DFT results

IrCuNi2Al4 [R-3m]; HSE06; N(E) within ~0.2 eV of EF 0.209 states/eV per atom
Sr2WTiO6 [C2/m], -2.4% uniaxial strain along [100], other dimensions held; PBEsol; N(E) within ~0.2 eV of EF 0.270 states/eV per atom; uniaxial tensile stress (negative in compression) -7.954 GPa
Be5Fe [F-43m], +3% uniaxial strain along [001]; HSE12s; N(E) within ~0.2 eV of EF 0.160 states/eV per atom; spin polarization near EF -48.17 %; maximum atom-resolved spin moment 2.750 μB
RaHg2P2 [P-3m1]; PBEsol; N(E) within ~0.2 eV of EF 0.071 states/eV per atom
MnNi6Zn [P4/mmm]; AM05+SOC; N(E) within ~0.2 eV of EF 1.125 states/eV per atom; maximum atom-resolved spin moment 2.932 μB; largest single-atom μ_orb (magnitude) 0.023 μB
Mn2FeCo [Amm2], +1% biaxial strain in the (001) plane, other dimensions held; PBEsol; N(E) within ~0.2 eV of EF 1.338 states/eV per atom; strain-induced change in total energy 4.457 meV atom⁻¹; average in-plane stress (tensile positive) 6.936 GPa
Sr2Mn2CP2 [C2/m]; r2SCAN; N(E) within ~0.2 eV of EF 0.606 states/eV per atom
WNiP [P-62m], -2.4% uniaxial strain along [0001]; mBEEF; N(E) within ~0.2 eV of EF 0.676 states/eV per atom
Sc5Pt4Sn [P4/mmm], +0.8% uniaxial strain along [100]; PBEsol; N(E) within ~0.2 eV of EF 0.646 states/eV per atom
Ru7Al3 [C2/m]; PBEsol; N(E) within ~0.2 eV of EF 0.780 states/eV per atom
IrSi2 [Fm-3m]; r2SCAN; N(E) within ~0.2 eV of EF 0.296 states/eV per atom; mean Fermi velocity ⟨vF⟩ 8.969 10⁵ m/s; G_VRH 25.83 GPa; polycrystalline Young's modulus (Hill) 74.26 GPa; second-order elastic constant C11 217.1 GPa; second-order elastic constant C12 189.4 GPa
PdTi [Pm-3m], at 16 GPa; r2SCAN; N(E) within ~0.2 eV of EF 1.339 states/eV per atom; mean Fermi velocity ⟨vF⟩ 4.068 10⁵ m/s; second-order elastic constant C11 202.4 GPa; second-order elastic constant C12 250.1 GPa; second-order elastic constant C44 61.80 GPa